Simulation summary

rev-vdW-DF2 gives NH<sub>2</sub>NH adsorbed on Cl-precovered Ru(0001) with 6.9 Cl atoms per nm² (A = 1.02 nm²) a nearest-neighbour N_ads–Ru_surf distance of 2.08 Å, a longest N-H bond length in the adsorbate of 1.04 Å and a r(N–N) within the adsorbate of 1.44 Å.